DFT results

With r2SCAN+rVV10, we obtain for BiInWSe5 (P-1, No. 2) a cell volume per atom of 25.5 Å³ per atom.
With r2SCAN+U, we obtain for Ni2Al6O11 (P-3, No. 147) a ρ of 4.58 g cm⁻³ and an energy above the convex hull of competing phases of 50 meV per atom.
Calculations on Fe3Ni3C (Pbcm, No. 57) with DFT (PBEsol) yield a calculated energy band gap of 0.00 eV.
In experiments on MnP (Pnma), the density is 5.71 g/cm³. Calculations on orthorhombic MnP (Pnma) with r2SCAN meta-GGA yield a ρ of 5.78 g cm⁻³, an energy above the convex hull of competing phases of -47 meV per atom, an E_coh of 3.87 eV per atom and a DOS(EF) of 0.47 per eV per atom.
With r2SCAN meta-GGA, we obtain for LiNbO3-type FeScO3 (R3c, No. 161) a maximal altermagnetic spin-splitting energy of 0.11 eV, an avg. altermagnetic splitting ΔE_avg of 0.023 eV and an energy of the lowest non-altermagnetic order relative to the lowest altermagnetic order of 73.5 meV per magnetic atom.
Calculations on Be3(BO3)(CO3)(OH) (P21, No. 4) with HSE06 hybrid DFT yield a calculated energy band gap of 7.00 eV.
Calculations on palladium selenite (P21/m, No. 11) with r2SCAN+rVV10 yield a shear modulus μ of 14 GPa and a Young's modulus E of 36 GPa.
Calculations on CsAgMoS4 (I-4, No. 82) with diffusion Monte Carlo on cohesion (with LDA's fixed nodes) yield a DMC cohesive energy of 3.54 eV per atom.
In the lab, FeS (P-62c) shows a band gap of 0.1 eV (p-type). Calculations on MnP-type iron(II) sulfide with HSE06 hybrid DFT yield a calculated direct gap Eg^dir of 0.89 eV.
With r2SCAN meta-GGA, we obtain for YRhH6 (R-3m) a formation energy of -0.41 eV per atom.
Calculations on WRu27Si26 (Pm-3m, No. 221) with r2SCAN meta-GGA yield a ρ of 8.96 g cm⁻³, an energy above the convex hull of competing phases of 42 meV per atom, an E_coh of 6.14 eV per atom and a DOS(EF) of 0.12 per eV per atom.
Calculations on SrCoAs2O7 (P21/c, No. 14) with r2SCAN+U (remark: the magnetic order is undecided) yield a magnetization M of 0.00 μB per atom.
Calculations on ilmenite sodium antimonate with r2SCAN meta-GGA yield a magnetization M of 0.00 μB per atom.
Calculations on Ca2SnS4 (Cmmm, No. 65) with r2SCAN+rVV10 yield a magnetization M of 0.00 μB per atom.
With r2SCAN meta-GGA, we obtain for the (0001) surface of K2Na4PI3 (P-3m1) a surface energy γ of 0.28 J m⁻².
With r2SCAN+U+rVV10, we obtain for CaCu3O4 (Cmmm, No. 65) a shear modulus μ of 48 GPa and a Young's modulus E of 127 GPa.
Calculations on ordered Zr0.25Ti0.75N (Cmmm, No. 65) with r2SCAN meta-GGA yield a magnetization M of 0.00 μB per atom.
Calculations on WCu3 (Fm-3m, No. 225) with r2SCAN meta-GGA yield a magnetization M of 0.00 μB per atom.
With r2SCAN+rVV10, we obtain for the (110) surface of V2FeCo (Fm-3m) a work function of 4.55 eV.
Calculations on WTc4(231) (I4/m, No. 87) with r2SCAN meta-GGA yield a work function of 4.58 eV.
Calculations on MgB4 (Pnma) with HSE06 hybrid DFT yield a calculated energy band gap of 0.67 eV.
Calculations on La4O5 (R-3m) with r2SCAN meta-GGA yield a maximum atomic magnetic moment μ_max of 0.11 Bohr magnetons and a spontaneous magnetization of 0.00 T.
With r2SCAN meta-GGA, we obtain for ScCr2Co (Cm, No. 8) a ρ of 5.69 g cm⁻³, an energy above the convex hull of competing phases of 301 meV per atom, an E_coh of 3.78 eV per atom and a DOS(EF) of 0.66 per eV per atom.
In experiments on SnSe (Pnma), the formation enthalpy is -86.4 kJ/mol, or -0.448 eV/atom. Calculations on tin selenide (I4/m, No. 87) with vdW-DF3-opt2 yield a formation energy of -0.30 eV per atom.